Relaxed structures from a DFT study of one Ca atom on free-standing monolayer 1T-TiS2 with one S vacancy in the upper face

They can include metastable forms and reference structures, such as a clean host or a free molecule. Learned potentials proposed many of the starting structures, and made any amorphous part.

A slab (CaS31Ti16, net moment 2 μB), relaxed in r2SCAN+rVV10:
48
Lattice="13.645 0 0 -6.8225 11.8169 0 0 0 17" pbc="T T F"
S 10.007 2.118 6.635
S 6.839 7.605 6.63
S 0.008 1.951 6.719
S 3.602 2.078 6.656
S -5.129 10.852 6.721
S 6.81 2.014 6.837
S -1.733 4.943 6.83
S 1.731 4.949 6.8
S 5.151 4.886 6.83
S -3.41 7.85 6.833
S -0.01 7.877 6.821
S 3.409 7.852 6.804
S -1.671 10.842 6.805
S 1.681 10.847 6.808
S 5.179 10.871 6.815
S 8.505 4.909 6.861
Ti 1.989 1.151 7.845
Ti 11.661 1.207 7.773
Ti 6.871 9.498 7.764
Ti 0.014 3.965 8.14
Ti 3.331 9.805 8.122
Ti -3.381 9.853 8.148
Ti 8.423 1.007 8.246
Ti 5.081 6.789 8.237
Ti -1.699 6.901 8.247
Ti 1.672 6.89 8.231
Ti -0.021 9.828 8.241
Ti 5.216 0.982 8.268
Ti 3.456 4.028 8.26
Ti 10.179 4.025 8.281
Ti 8.57 6.803 8.282
Ti 6.812 3.929 8.358
S 3.274 0.047 9.512
S 10.363 0.046 9.528
S 1.675 2.821 9.508
S 12.011 2.766 9.527
S 5.217 8.946 9.52
S 8.389 9.029 9.526
S 0.003 5.859 9.631
S -1.753 8.896 9.638
S 1.746 8.888 9.629
S 5.097 2.948 9.693
S 8.539 2.943 9.698
S -3.378 5.933 9.719
S 3.377 5.928 9.683
S 6.812 5.93 9.693
S -0.003 11.785 9.694
Ca 6.019 11.335 10.37

A slab (CaS31Ti16, net moment 2 μB), relaxed in r2SCAN+rVV10:
48
Lattice="13.645 0 0 -6.8225 11.8169 0 0 0 17" pbc="T T F"
S 3.62 2.127 6.635
S 6.79 7.617 6.632
S -0.03 1.961 6.721
S 10.027 2.089 6.654
S 5.109 10.863 6.72
S 6.819 2.024 6.835
S 8.479 4.898 6.833
S -1.748 4.959 6.8
S 1.712 4.95 6.832
S -3.426 7.861 6.807
S -0.011 7.885 6.82
S 3.392 7.86 6.832
S -5.2 10.88 6.822
S -1.699 10.854 6.808
S 1.654 10.852 6.801
S 5.123 4.919 6.859
Ti 1.962 1.217 7.772
Ti 11.635 1.161 7.847
Ti 6.751 9.508 7.768
Ti -0.038 3.974 8.143
Ti -3.347 9.81 8.129
Ti 3.362 9.864 8.143
Ti 5.204 1.017 8.246
Ti 8.544 6.801 8.242
Ti -1.696 6.899 8.237
Ti 1.674 6.912 8.242
Ti 0 9.837 8.238
Ti 8.412 0.989 8.262
Ti 3.449 4.035 8.279
Ti 10.172 4.037 8.261
Ti 5.054 6.813 8.278
Ti 6.822 3.939 8.356
S 3.266 0.057 9.527
S 10.345 0.056 9.512
S 1.613 2.772 9.529
S 11.946 2.831 9.512
S 5.231 9.036 9.528
S 8.407 8.955 9.523
S -0.024 5.869 9.632
S -1.768 8.898 9.637
S 1.728 8.904 9.633
S 5.085 2.951 9.694
S 8.525 2.957 9.694
S -3.401 5.936 9.69
S 3.356 5.942 9.713
S 6.81 5.938 9.693
S -0.019 11.794 9.692
Ca -6.031 11.352 10.368

A slab (CaS31Ti16, net moment 1 μB), relaxed in r2SCAN+rVV10:
48
Lattice="13.645 0 0 -6.8225 11.8169 0 0 0 17" pbc="T T F"
Ca 11.964 0.967 6.218
S 3.552 2.05 7.759
S 10.125 2.028 7.831
S 6.82 7.712 7.759
S 6.836 1.978 7.878
S -1.693 4.915 7.904
S 1.695 4.934 7.907
S 5.136 4.91 7.882
S 8.525 4.903 7.879
S -3.401 7.856 7.858
S 0.002 7.874 7.865
S 3.394 7.878 7.908
S -1.684 10.83 7.858
S 1.716 10.821 7.905
S -5.182 10.867 7.914
S -0.043 1.926 8.025
S 5.13 10.887 8.025
Ti 2.031 1.134 9.082
Ti 6.853 9.487 9.083
Ti -3.416 9.847 9.243
Ti 5.243 0.984 9.312
Ti 3.467 4.023 9.33
Ti 5.07 6.799 9.331
Ti 8.588 6.782 9.312
Ti -1.71 6.932 9.274
Ti 1.691 6.898 9.296
Ti -0.039 9.826 9.274
Ti 8.434 0.943 9.363
Ti 11.615 1.169 9.37
Ti 6.844 3.924 9.36
Ti 0.013 4.036 9.368
Ti 10.22 4.034 9.362
Ti 3.331 9.783 9.369
S 3.366 0.024 10.632
S 1.705 2.868 10.647
S 5.188 8.903 10.648
S 8.483 8.886 10.633
S 5.121 2.947 10.723
S 8.517 2.958 10.735
S -0.018 5.939 10.739
S 6.827 5.905 10.723
S -1.747 8.883 10.69
S 1.667 8.858 10.74
S -1.713 2.979 10.782
S 3.375 5.926 10.761
S -3.391 5.962 10.767
S -0.039 11.768 10.769
S 3.382 11.807 10.782

A slab (CaS31Ti16, net moment 1 μB), relaxed in r2SCAN+rVV10:
48
Lattice="13.645 0 0 -6.8225 11.8169 0 0 0 17" pbc="T T F"
Ca 13.637 0.005 6.251
S 3.558 2.052 7.746
S 10.091 2.052 7.745
S 6.824 7.71 7.746
S -0.002 1.979 7.904
S 6.824 1.989 7.859
S -1.703 4.946 7.863
S 1.706 4.944 7.867
S 5.137 4.912 7.857
S 8.512 4.913 7.859
S -3.393 7.87 7.875
S 0 7.878 7.86
S 3.393 7.868 7.867
S -5.118 10.833 7.907
S -1.69 10.82 7.875
S 1.688 10.818 7.863
S 5.107 10.829 7.904
Ti 2.029 1.176 9.092
Ti 11.616 1.171 9.091
Ti 6.818 9.472 9.092
Ti 5.226 0.985 9.316
Ti 8.426 0.977 9.309
Ti 6.837 3.93 9.342
Ti -0.002 4.049 9.309
Ti 3.466 4.035 9.308
Ti 10.189 4.031 9.309
Ti 5.06 6.797 9.308
Ti 8.582 6.798 9.316
Ti -1.702 6.893 9.267
Ti 1.692 6.901 9.254
Ti -3.316 9.793 9.322
Ti 0.003 9.845 9.267
Ti 3.316 9.794 9.309
S 3.347 0.027 10.63
S 10.282 0.029 10.633
S 1.693 2.897 10.626
S 11.938 2.898 10.633
S 5.16 8.903 10.626
S 8.472 8.905 10.63
S 5.115 2.958 10.71
S 8.52 2.959 10.717
S -3.383 5.931 10.75
S -0.01 5.921 10.716
S 3.371 5.932 10.738
S 6.818 5.908 10.71
S -1.708 8.864 10.721
S 1.69 8.865 10.716
S -0.005 11.781 10.75

A slab (CaS31Ti16, net moment 2 μB), relaxed in r2SCAN+rVV10:
48
Lattice="13.645 0 0 -6.8225 11.8169 0 0 0 17" pbc="T T F"
S 9.95 2.096 6.75
S 6.79 7.573 6.752
S 3.363 7.842 6.947
S 1.649 10.81 6.948
S 5.202 10.882 6.916
S -0.053 2.019 7.005
S 8.419 4.864 6.988
S -1.777 4.954 6.979
S -3.423 7.805 6.981
S -0.044 7.856 6.974
S -5.101 10.765 7.009
S 6.702 1.975 7.143
S 5.059 4.823 7.144
S 1.664 4.888 7.071
S -1.758 10.817 7.075
Ti 11.589 1.205 7.929
S 3.281 1.895 7.864
Ti 6.837 9.438 7.931
Ti -0.189 3.963 8.341
Ti -3.485 9.677 8.347
Ti 3.431 9.864 8.267
Ti 8.443 0.922 8.39
Ti 10.114 4.004 8.417
Ti 8.525 6.758 8.42
Ti 5.015 6.856 8.39
Ti 1.623 6.977 8.43
Ti 0.028 9.738 8.435
Ti 3.286 4.234 8.549
Ti -1.719 6.886 8.461
Ti 5.313 0.734 8.553
Ti 6.845 3.952 8.57
Ca 0.979 0.571 9.033
S 10.359 0.04 9.622
S 5.213 8.952 9.621
S 11.874 2.802 9.698
S 8.362 8.883 9.699
S -0.055 5.918 9.825
S -1.726 8.813 9.828
S 1.785 8.91 9.818
S 8.56 2.916 9.856
S 10.217 5.902 9.857
S 6.804 5.957 9.855
S 3.394 6.089 9.944
S 0.148 11.713 9.947
Ti 3.354 1.939 10.179
S 5.277 3.047 10.189
S 1.484 3.179 10.247
S -3.333 11.517 10.25

A slab (CaS31Ti16, net moment 2 μB), relaxed in r2SCAN+rVV10:
48
Lattice="13.645 0 0 -6.8225 11.8169 0 0 0 17" pbc="T T F"
S 9.994 2.123 6.69
S 3.665 2.153 6.71
S 0.017 1.877 6.865
S 6.835 2.054 6.911
S -1.714 4.992 6.889
S 1.721 4.995 6.896
S 1.649 10.852 6.949
S 8.47 4.968 6.974
S -0.012 7.915 6.964
S 3.432 7.924 7.039
S 5.063 10.842 6.973
S -5.065 10.857 7.023
S -1.661 10.863 6.97
S 5.194 5.029 7.065
S -3.472 7.925 7.11
S 6.851 8.081 7.84
Ti 2.076 1.192 7.909
Ti 11.597 1.183 7.883
Ti -0.002 3.931 8.206
Ti 3.418 4.047 8.336
Ti 10.252 3.984 8.316
Ti 3.326 10.012 8.316
Ti 8.422 1.05 8.357
Ti 5.247 1.08 8.379
Ti -1.696 6.922 8.387
Ti 1.591 6.927 8.373
Ti -3.311 10.035 8.366
Ti 6.845 3.901 8.472
Ti 8.724 6.678 8.464
Ti 4.846 6.852 8.48
Ti -0.003 9.872 8.454
Ca 6.796 10.74 9.073
S 11.987 2.824 9.577
S 1.684 2.858 9.573
S 10.351 0.132 9.661
S 3.335 0.175 9.687
S 0.004 5.836 9.748
S 6.835 0.029 9.82
S 8.589 2.934 9.793
S 5.082 2.971 9.801
S -1.687 8.898 9.805
S 1.673 8.887 9.786
S -3.266 5.84 9.871
S 3.285 5.86 9.883
S 6.893 5.72 10.087
Ti 6.856 7.957 10.165
S 4.822 8.921 10.202
S -4.879 9.077 10.31

A slab (CaS31Ti16, net moment 2 μB), relaxed in r2SCAN+rVV10:
48
Lattice="13.645 0 0 -6.8225 11.8169 0 0 0 17" pbc="T T F"
Ca 1.646 0.954 6.218
S 3.485 2.012 7.834
S 10.06 2.035 7.756
S 6.792 7.696 7.757
S 1.651 10.812 7.85
S 6.774 1.962 7.88
S -1.728 4.918 7.9
S 1.659 4.899 7.904
S 5.086 4.886 7.881
S 8.476 4.895 7.883
S 3.368 7.842 7.854
S -3.428 7.862 7.909
S -0.036 7.858 7.859
S -1.751 10.806 7.907
S 5.146 10.851 7.908
S 0.007 1.909 8.026
S -5.168 10.873 8.027
Ti 11.579 1.116 9.079
Ti 6.754 9.473 9.078
Ti 3.378 9.835 9.235
Ti 8.375 0.959 9.303
Ti 10.151 4.005 9.329
Ti 5.021 6.768 9.305
Ti 8.541 6.781 9.337
Ti -1.731 6.882 9.302
Ti 1.664 6.926 9.264
Ti 0.003 9.81 9.276
Ti 5.184 0.925 9.37
Ti 1.998 1.156 9.371
Ti 6.785 3.904 9.363
Ti -0.055 4.027 9.362
Ti 3.394 4.028 9.366
Ti -3.364 9.762 9.371
S 10.239 0.009 10.632
S 11.899 2.853 10.648
S 5.123 8.871 10.628
S 8.414 8.887 10.647
S 5.083 2.938 10.728
S 8.485 2.931 10.726
S -0.023 5.924 10.737
S 6.778 5.889 10.722
S -1.711 8.844 10.744
S 1.704 8.867 10.686
S 1.669 2.962 10.778
S 3.35 5.949 10.758
S 10.227 5.912 10.765
S -3.428 11.788 10.782
S 0 11.752 10.768

A slab (CaS31Ti16, net moment 2 μB), relaxed in r2SCAN+rVV10:
48
Lattice="13.645 0 0 -6.8225 11.8169 0 0 0 17" pbc="T T F"
Ca 6.824 9.918 6.217
S 3.554 2.088 7.76
S 10.092 2.086 7.759
S 6.822 7.795 7.836
S -0.001 1.934 7.91
S 6.821 2.029 7.885
S -1.716 4.982 7.852
S 1.716 4.979 7.856
S 5.133 4.971 7.883
S 8.511 4.969 7.883
S -3.412 7.931 7.909
S 0 7.92 7.862
S 3.41 7.93 7.907
S -1.7 10.855 7.911
S 1.697 10.854 7.901
S -5.178 10.857 8.03
S 5.173 10.856 8.026
Ti 1.996 1.231 9.08
Ti 11.648 1.228 9.083
Ti -0.005 3.974 9.235
Ti 5.219 1.029 9.338
Ti 8.43 1.023 9.329
Ti 3.471 4.085 9.308
Ti 10.18 4.082 9.306
Ti -1.672 6.909 9.277
Ti 1.655 6.914 9.266
Ti -0.002 9.875 9.306
Ti 6.833 3.988 9.363
Ti 5.029 6.865 9.37
Ti 8.611 6.865 9.373
Ti 6.817 9.51 9.372
Ti -3.315 9.849 9.371
Ti 3.309 9.853 9.361
S 3.333 0.086 10.65
S 1.7 2.943 10.63
S 11.936 2.945 10.633
S 10.301 0.085 10.651
S 5.112 3.003 10.724
S 8.525 3.002 10.726
S -0.004 5.907 10.688
S 6.819 5.945 10.729
S -1.694 8.876 10.746
S 1.682 8.875 10.739
S 6.816 0.004 10.766
S -3.355 5.941 10.769
S 3.345 5.941 10.762
S -5.103 8.893 10.783
S 5.092 8.892 10.78
